DFT results

Task: estimate the r2SCAN+rVV10//rev-vdW-DF2 result for the reaction Ni(tmeda)Cl2* + SiH3* → Ni(tmeda)Cl* + SiH3Cl* on Ni-terminated δ-Ni2Si(100) (axes b < a < c) (tmeda: tetramethylethylenediamine) (remark: the same calculation in rev-vdW-DF2 missed its lab check).
Answer: E_act vs. separately adsorbed reactants 1.17 eV

Task: estimate the CCSD(T)//ωB97X-D3(BJ) result for the gas-phase dissociation SiClBr2I → SiClBrI + Br (remark: not checked against measurements).
Answer: BDE(0 K) 3.73 eV

Q: What does DD-r2SCAN give for sulfur on a lattice site neighboring tin on a lattice site in Si (total spin moment of 0 μB in the +2 charge state and 1 μB in the +1 charge state) (remark: such values missed their lab check)?
A: The emission linewidth at 0 K for electron capture by the +2 charge state is 0.06 eV and the emission linewidth at 0 K for hole capture by the +1 charge state is 0.07 eV.

Q: What does B3LYP-D4/C-PCM give for the first intermediate in the aqueous cleavage of the Si-O bond of SiF3-OSi(OH)3 (a cluster model of SiO2) by HF with HCl (3 further explicit waters, etchant at 1 mol/L, its parts already together, associative path; at this point: adduct)?
A: The Si–O_LG distance (LG: leaving group) is 1.645 Å.

Q: What does r2SCAN give for a Zn atom (bonded to 4 O; 3.55 Å from the defect) at an O vacancy holding two H (charge 0; as two H on metals; the missing O was bonded to 2 Ga and 1 Zn; nearest metals Ga at 1.8 Å, Zn at 1.9 Å, Ga at 2.2 Å, Zn at 3.2 Å and Ga at 3.2 Å) in amorphous Ga-Zn oxide (Ga:Zn = 1:1) (remark: not checked against measurements; a learned potential made the glass; with the core hole its sign may differ)?
A: The initial-state Zn 1s binding energy relative to the average for zinc in the defect-free film is -0.35 eV and the initial-state Zn 1s core-level binding energy shift relative to the same atom in the defect-free structure is -0.01 eV.

Q: What does LDA give for Si-substituted Pca2₁ Hf0.5Zr0.5O2, 6.25% of cation sites (polar-phase (001) in-plane lattice, ε∥ = +1%, this phase in its lowest-energy epitaxial orientation, single quasirandom Hf15Zr15Si2O64 supercell) (remark: not checked against measurements)?
A: The energy difference ΔE w.r.t. the monoclinic (m) film is 43.6 meV per formula unit.

Task: estimate the HSE06 on r2SCAN geometries result for a Zn atom (bonded to 5 O; to 4 O without the defect; 3.16 Å from the defect) at an O vacancy holding one H (charge -1; as H on metal; the missing O was bonded to 2 In and 2 Zn; nearest metals Zn at 1.9 Å, In at 1.9 Å, Zn at 2.3 Å, In at 2.6 Å and Zn at 3.7 Å) in amorphous indium gallium zinc oxide with an atomic ratio of In:Ga:Zn = 2:1:3 (remark: such values missed their lab check; a learned potential made the glass; it may ionize in a larger cell; metals trap two of the electrons, and in HSE06 such forms are almost never as stable as charge +1).
Answer: zinc-67 quadrupolar coupling C_Q -18.8 MHz

Task: estimate the r2SCAN+rVV10 result for the reaction N-H* + HfCp2Me2 → N-Hf(C5H5)Me2* + CpH (HfCp2Me2 = bis(cyclopentadienyl)dimethylhafnium) on AlN(0001) with a mixed 3:1 NH2:NH3 termination, one group on every top Al atom (surface cell area 1.00 nm²) (remark: not checked against measurements; other bonds change too; the polar slab has an unscreened field).
Answer: energy change of reaction from isolated reactants to adsorbed products -0.20 eV, E(separated products) − E(separated reactants) 0.24 eV and E_des of the gaseous product 0.44 eV

Task: estimate the r2SCAN on r2SCAN+rVV10 geometries result for a surface Hf atom (bonded to H and 6 O; 0.8 Å below the adsorbate-free surface's top heavy atom) beside reacted SiH4 (split into SiH3 (on O) and H (on Hf)) on bare monoclinic HfO2(-111) (coverage 0.76 per nm²) (remark: other products may be lower).
Answer: Bader effective charge of hafnium in the ground state 2.56 e and Bader charge of Hf with the core hole (hole charge included) 2.64 e

Q: What does r2SCAN give for the Σ3 (10-10) twin boundary in corundum Al2O3?
A: The largest cavity radius, center to nearest nucleus is 1.93 Å.

Task: estimate the PBEsol (partly with r2SCAN force constants) + T-matrix and Boltzmann transport result for Hf on C's site in 4H-SiC [P63mc] (4H polytype, hexagonal (h) C site, charge +2, Hf relaxed off the site, like an interstitial beside a vacancy, no free-carrier scattering, 1e20 defects/cm³, averaged over directions) (remark: the same calculation in r2SCAN missed its lab check on dopants that give free carriers; from a small supercell, whose images affect the defect strongly).
Answer: lattice thermal conductivity at 300 K with defect scattering from the mass difference only 128 W/mK

Task: estimate the r2SCAN result for an O atom (bonded to 2 Ga and 2 Zn; 2.84 Å from the defect) at an O vacancy holding one H (charge +1; as H on metal; the missing O was bonded to 2 Ga and 1 Zn; nearest metals Ga at 1.8 Å, Zn at 2.0 Å, Ga at 2.7 Å, Zn at 3.1 Å and Zn at 3.6 Å) in low-density amorphous structure of InGaZnO4 at 5.24 grams per cubic centimetre (remark: not checked against measurements; a learned potential made the glass; without the cell's charged background, about 0.2 eV higher per unit of positive charge; with the core hole its sign may differ).
Answer: initial-state O 1s binding energy relative to the average for oxygen in the defect-free film 0.74 eV and initial-state O 1s core-level binding energy shift relative to the same atom in the defect-free structure 0.00 eV